Simulation summary

compound & symmetry & case & method & remark & specific surface energy [J m⁻²] \\
\hline
orthorhombic La3Pd(110) surface & Cmcm, #63 & 7.3 Å thick layer & r2SCAN+SOC & - & 0.95 \\
orthorhombic La2In(001) surface & Pnma, #62 & 4.9 Å thick layer & PBEsol & - & 1.01 \\
orthorhombic ordered Cd0.5Hg0.5S(010) surface & Pmc21, #26 & 14.3 Å thick layer & PBEsol & - & 0.23 \\
cubic MgCuP(110) surface & F-43m, #216 & 10.2 Å thick layer & LDA & doubtful: it includes the strain energy of another functional's geometry & 0.91 \\
pilsenite (Bi4Te3) & - & (11-20) slab, 6.7 Å thick layer & LDA & doubtful: it includes the strain energy of another functional's geometry & 0.53 \\
monoclinic ordered Si1.5Ge0.5C(010) surface & Cm, #8 & 4.7 Å thick layer & PET-MAD-S 1.6 (machine-learned potential) & - & 1.51 \\
tetragonal TaFe2Pt(100) surface & I-4m2, #119 & 5.6 Å thick layer & EAM (force field) & - & 2.45 \\
tetragonal Tl2MnSnTe4(100) surface & I-42m, #121 & 4.2 Å thick layer & MACE-MPA-0 (machine-learned potential) & not the ground state & 0.11 \\